First-principles data

rhombohedral AlZnAsS [R3m], As_S, at the chemical potential limit most favorable to the defect
functional: r²SCAN with HSE06 band edges
remark: further charges may be stable
formation energy (EF = Eg/2): 0.01 eV

orthorhombic vanadium pentoxide [Pnma], Va_O, 4c site at fractional coordinates (0.29, 0.25, 0.88), chemical potentials from the compound's predicted decomposition products
functional: r²SCAN+rVV10 with HSE06 band edges
remark: further charges may be stable
formation energy (EF = Eg/2): -0.45 eV